Simulation summary

Ru(0001) slab with an ordered (2×2) overlayer of O adatoms in threefold hcp positions (¼ monolayer), surface Ru atom (bonded to O and 9 Ru, and to N of the adsorbate; 1.1 Å below the adsorbate-free surface's top heavy atom) beside the adsorbed product of the step SiMe3(NMe2) → SiMe3* + NMe2*, adsorbate coverage of 0.99 per nm² | r²SCAN ΔSCF on r²SCAN+rVV10 geometries (remark: its lab check passed, but had no case like this; the product may have lower forms) | Ru 3d5/2 binding energy (referenced to the Fermi level, calibrated to one measured line) 280.24 eV | Ru 3d5/2 chemical shift referenced to the substrate's own Ru 3d5/2 line 0.25 eV | initial-state Ru 3d5/2 chemical shift referenced to the substrate signal 0.25 eV | ΔBE_final(Ru 3d5/2) vs. substrate peak 0.00 eV
the reaction Ru(EtCp)2* → Ru(cyclo[C(CHCH3)CHCHCHCH])(EtCp)* + H* on Al-terminated RuAl(100) | r²SCAN+rVV10//rev-vdW-DF2 (remark: the same calculation in rev-vdW-DF2 missed its lab check) | ETS − EIS, with the adsorbed reactant as initial state 1.23 eV | apparent activation energy relative to the gas-phase reactant 0.44 eV
nickel monosilicide [#62], MnP prototype, b < a < c setting, [101] tensile loading, other stresses relaxed to zero | r²SCAN (remark: not well converged with the k-mesh, so an early peak may not be real; past the peak, where the crystal may have given way) | true stress at 4.1% elongation 5.60 GPa
alpha-quartz silica [#154], substitutional Fe on the Si site (Fe_Si), charge -2, spin 2, about C2 symmetry, nucleus: Si with 4 O at 1.56 to 1.65 Å, 3.11 Å from the atom with the most spin, mean of 2 alike | HSE | Voronoi atomic spin population ρ 0.008 electrons | atomic s spin population ρs (PAW sphere) 0.002 electrons | p contribution to the site's PAW-sphere spin magnetisation 0.003 electrons | atomic d spin population ρd (PAW sphere) 0.003 electrons